- the reaction Si2H6* → SiH3SiH2* + H* on Ni/Si-terminated NiSi(111) precovered with 8.6 CO per nm², 1.16 nm² cell: rev-vdW-DF2 (remark: the surface itself rearranges; the layer rearranges into a higher form than its reference, and a lower one may exist) d(Si–H) at the transition state for the bond being cleaved 1.77 Å, abs(ν_imag) at the TS, rigid slab 439 1/cm, transition-state net Bader charge of the adsorbate -0.11 e, ΔZPE‡ (forward) -0.06 eV
- HfSi(210) surface reaction SiH2N(CH3)2* → SiHN(CH3)2* + H* (Si-terminated slab, cell edges b < c < a): rev-vdW-DF2 d(Si–H) at the transition state for the bond being cleaved 2.07 Å, abs(ν_imag) at the TS, rigid slab 796 1/cm, transition-state net Bader charge of the adsorbate -0.61 e, ΔZPE‡ (forward) -0.10 eV
- H loss from adsorbed SiH3Cl to give SiH2Cl* and H* on the Co/Si termination of CoSi(100) after preadsorption of 4.3 PF3/nm², periodic surface cell of 1.17 square nanometres: rev-vdW-DF2 d(Si–H) at the transition state for the bond being cleaved 2.18 Å, abs(ν_imag) at the TS, rigid slab 356 1/cm, transition-state net Bader charge of the adsorbate 0.00 e, ΔZPE‡ (forward) -0.05 eV
- the reaction SiH3CH3* → SiH2CH3* + H* on Si-terminated CoSi2(111) precovered with 3.4 acac per nm², 1.49 nm² cell, acac: acetylacetonate: rev-vdW-DF2 (remark: the layer has a lower arrangement that the search missed) d(Si–H) at the transition state for the bond being cleaved 1.73 Å, abs(ν_imag) at the TS, rigid slab 161 1/cm, transition-state net Bader charge of the adsorbate -0.35 e, ΔZPE‡ (forward) -0.04 eV
- SiH3N(CH3)2* → SiH2N(CH3)2* + H* on Si-terminated C54-TiSi2(111) with preadsorbed C6H6 at 1.7 nm⁻², periodic surface cell of 1.82 square nanometres: rev-vdW-DF2 d(Si–H) at the transition state for the bond being cleaved 2.24 Å, abs(ν_imag) at the TS, rigid slab 338 1/cm, transition-state net Bader charge of the adsorbate -0.94 e, ΔZPE‡ (forward) -0.04 eV